Q: What does ωB97M-V/C-PCM//B3LYP-D4 with no outer waters give for the ligand-exchange equilibrium [TaO(C3H2O4)(OH)2(H2O)]⁻ + C3H4O4 ⇌ [Ta(C3H2O4)(C3H3O4)(OH)3]⁻ + H2O in water (ligand, in any protonation state: malonate) (remark: not checked against measurements, and ωB97M-V/SMD's mean absolute error on binding constants is 9.3 log units)?
A: The logarithmic equilibrium constant log K at 25 °C is 5.0.

Q: What does PBE0-D3(BJ)/SMD//B3LYP-D4 with 12 explicit outer waters give for the ligand-exchange equilibrium [TaO(H3SiO4)(OH)3(H2O)]⁻ + H4SiO4 ⇌ [Ta(H3SiO4)2(OH)4]⁻ + H2O in water (ligand, in any protonation state: silicate) (remark: not checked against measurements, and ωB97M-V/SMD's mean absolute error on binding constants is 2.5 log units)?
A: The logarithmic equilibrium constant log K at 25 °C is 5.0.

Task: estimate the LC-ωPBE-D3(BJ)/SMD//B3LYP-D4 with no outer waters result for the aqueous equilibrium [CrO2(OH)2] + C2H2O4 ⇌ [CrO2(C2O4)(H2O)] + H2O (ligand, in any protonation state: oxalate) (remark: not checked against measurements, and ωB97M-V/SMD's mean absolute error on binding constants is 9.3 log units).
Answer: logarithmic equilibrium constant log K at 25 °C -4.4

Q: What does ωB97M-V/C-PCM//B3LYP-D4 with no outer waters give for the formation of [TaO(C9H6NO)(OH)3]⁻ and 2 H2O from [TaO(OH)4(H2O)]⁻ and C9H7NO in water (ligand, in any protonation state: 8-hydroxyquinolinate) (remark: not checked against measurements, and ωB97M-V/SMD's mean absolute error on binding constants is 9.3 log units)?
A: The logarithmic equilibrium constant log K at 25 °C is 8.1.

Task: estimate the r2SCAN-D4/SMD//B3LYP-D4 with no outer waters result for the aqueous equilibrium [WO(OH)3(H2O)2] + C2H4O2 ⇌ [WO(C2H3O2)(OH)2(H2O)2] + H2O (ligand, in any protonation state: acetate) (remark: not checked against measurements, and ωB97M-V/SMD's mean absolute error on binding constants is 9.3 log units).
Answer: logarithmic equilibrium constant log K at 25 °C 3.4

Q: What does ωB97M-V/SMD//B3LYP-D4 with 12 explicit outer waters give for the ligand-exchange equilibrium [VO2(OH)2]⁻ + C6H8O7 ⇌ [VO(C6H5O7)(OH)(H2O)]⁻ + H2O in water (ligand, in any protonation state: citrate) (remark: not checked against measurements, and ωB97M-V/SMD's mean absolute error on binding constants is 2.5 log units)?
A: The logarithmic equilibrium constant log K at 25 °C is 1.4 and the standard-state reaction Gibbs free energy (25 °C) is -8.2 kJ/mol.

Q: What does ωB97M-V/SMD//B3LYP-D4 with 12 explicit outer waters give for the complexation of aqueous [MoO(OH)3(H2O)] by C2H5NO2 to form [MoO(C2H4NO2)(OH)2(H2O)] with loss of H2O (ligand, in any protonation state: glycinate) (remark: not checked against measurements, and ωB97M-V/SMD's mean absolute error on binding constants is 2.5 log units)?
A: The logarithmic equilibrium constant log K at 25 °C is 1.7 and the standard-state reaction Gibbs free energy (25 °C) is -9.7 kJ/mol.

Q: What does ωB97M-V/C-PCM//B3LYP-D4 with no outer waters give for the aqueous equilibrium [Zr(OH)2(H2O)6]²⁺ + C9H7NO ⇌ [Zr(C9H6NO)(OH)(H2O)4]²⁺ + 3 H2O (ligand, in any protonation state: 8-hydroxyquinolinate) (remark: not checked against measurements, and ωB97M-V/SMD's mean absolute error on binding constants is 9.3 log units)?
A: The logarithmic equilibrium constant log K at 25 °C is 7.9.

Q: What does ωB97M-V/SMD//B3LYP-D4 with 12 explicit outer waters give for the aqueous equilibrium [Ge(H2SiO4)(OH)4]²⁻ + H4SiO4 ⇌ [Ge(H3SiO4)2(OH)4]²⁻ (ligand, in any protonation state: silicate) (remark: not checked against measurements, and ωB97M-V/SMD's mean absolute error on binding constants is 2.5 log units)?
A: The logarithmic equilibrium constant log K at 25 °C is 2.5 and the standard-state reaction Gibbs free energy (25 °C) is -14.0 kJ/mol.

Q: What does PBE0-D3(BJ)/SMD//B3LYP-D4 with no outer waters give for [RuO(OH)4](aq) + C2H2O4 ⇌ [RuO2(C2O4)(H2O)](aq) + 2 H2O (ligand, in any protonation state: oxalate) (remark: not checked against measurements, and ωB97M-V/SMD's mean absolute error on binding constants is 9.3 log units)?
A: The logarithmic equilibrium constant log K at 25 °C is -0.2.

Task: estimate the ωB97M-V/SMD//B3LYP-D4 with 12 explicit outer waters result for [WO(OH)3(H2O)2](aq) + C6H6O2 ⇌ [WO(C6H4O2)(OH)(H2O)2](aq) + 2 H2O (ligand, in any protonation state: catecholate) (remark: not checked against measurements, and ωB97M-V/SMD's mean absolute error on binding constants is 2.5 log units).
Answer: logarithmic equilibrium constant log K at 25 °C 5.0 and standard-state reaction Gibbs free energy (25 °C) -28.7 kJ/mol

Q: What does r2SCAN-D4/SMD//B3LYP-D4 with no outer waters give for the aqueous equilibrium [Zr(H3SiO4)(OH)(H2O)6]²⁺ + H4SiO4 ⇌ [Zr(H3SiO4)2(H2O)6]²⁺ + H2O (ligand, in any protonation state: silicate) (remark: not checked against measurements, and ωB97M-V/SMD's mean absolute error on binding constants is 9.3 log units)?
A: The logarithmic equilibrium constant log K at 25 °C is 3.0.